DFT results

DFT-r2SCAN gives Ni9CoTh2 (Immm) a volumetric mass density of 10.57 g/cc, a decomposition energy (negative if stable) of 7 meV atom⁻¹, a cohesion energy of 5.20 eV per atom and an electronic DOS g(EF) of 0.74 per eV per atom. DFT-r2SCAN predicts that Al2SiO5 (C2) has a volumetric mass density of 2.75 g/cc, a decomposition energy (negative if stable) of 244 meV atom⁻¹ and a cohesion energy of 6.22 eV per atom. In the lab, Al2SiO5 (β) shows a density of 3.25 g/cm³. r2SCAN+rVV10 predicts that ordered Ge0.4Si0.6Se (P2_1) has a volumetric mass density of 3.97 g/cc, a decomposition energy (negative if stable) of 59 meV atom⁻¹ and a cohesion energy of 3.93 eV per atom. r2SCAN+rVV10 gives LaGeP2 (C2/m) a volumetric mass density of 5.21 g/cc and an electronic DOS g(EF) of 0.12 per eV per atom.